Simulation summary

orthorhombic La$_6$YMg$_5$ (Cmmm) by r2SCAN → absorption of a small sphere in water (400 to 700 nm) 21 μm²/μm³, absorption of a small sphere in water (700 to 1350 nm) 4.7 μm²/μm³
orthorhombic La$_3$Mg$_2$Co (Cmmm) by r2SCAN → absorption of a small sphere in water (400 to 700 nm) 18 μm²/μm³, absorption of a small sphere in water (700 to 1350 nm) 4.4 μm²/μm³
orthorhombic Ca$_6$PtZn$_5$ (Cmmm) by r2SCAN → absorption of a small sphere in water (400 to 700 nm) 37 μm²/μm³, absorption of a small sphere in water (700 to 1350 nm) 4.2 μm²/μm³
LaPd3Zn9 (C2/m) by r2SCAN → absorption of a small sphere in water (400 to 700 nm) 22 μm²/μm³, absorption of a small sphere in water (700 to 1350 nm) 3.5 μm²/μm³